Calculated properties

ωB97X-D3(BJ) predicts that gaseous MoH3⁺ (quintet, rearranged, cation of: molybdenum trihydride) has a closest Mo-H distance of 1.665 Å.